Computed values

According to rVV10, Fe2CoGe (P4/mmm) has a MAE density (easy axis if positive) of 0.262 MJ/m³, a μ_orb of the most magnetic element of 0.051 μ_B and a Poisson's ratio (Hill) of 0.400.
At the PBEsol level, ReFe2Si3 (Cmmm) shows a MAE density (easy axis if positive) of -2.653 MJ/m³, a μ_orb of the most magnetic element of 0.038 μ_B, a Poisson's ratio (Hill) of 0.279, a longitudinal sound velocity v_l (polycrystalline) of 6.536 km s⁻¹, a v_t (polycrystal) of 3.619 km s⁻¹ and a Θ_D (elastic) of 497.5 K.
At the PBEsol level, MnPt2Sb (I4/mmm) shows a MAE density (easy axis if positive) of -3.101 MJ/m³, a μ_orb of the most magnetic element of 0.012 μ_B, a Poisson's ratio (Hill) of 0.404, a longitudinal sound velocity v_l (polycrystalline) of 3.834 km s⁻¹, a v_t (polycrystal) of 1.540 km s⁻¹ and a Θ_D (elastic) of 205.7 K.
At the PBEsol level, NbMn2Fe (P4/mmm) shows a MAE density (easy axis if positive) of -1.371 MJ/m³, a μ_orb of the most magnetic element of 0.046 μ_B, a Poisson's ratio (Hill) of 0.342, a longitudinal sound velocity v_l (polycrystalline) of 6.226 km s⁻¹, a v_t (polycrystal) of 3.050 km s⁻¹ and a Θ_D (elastic) of 440.6 K.
At the LDA level, Mn2FeGe3 (Cmmm) shows a MAE density (easy axis if positive) of -0.648 MJ/m³, a μ_orb of the most magnetic element of 0.029 μ_B, a Poisson's ratio (Hill) of 0.264, a longitudinal sound velocity v_l (polycrystalline) of 6.310 km s⁻¹, a v_t (polycrystal) of 3.573 km s⁻¹ and a Θ_D (elastic) of 493.0 K.
At the LDA level, CaFe2B2 (I4/mmm) shows a MAE density (easy axis if positive) of -0.005 MJ/m³, a μ_orb of the most magnetic element of 0.017 μ_B, a Poisson's ratio (Hill) of 0.223, a longitudinal sound velocity v_l (polycrystalline) of 6.010 km s⁻¹, a v_t (polycrystal) of 3.587 km s⁻¹ and a Θ_D (elastic) of 513.9 K.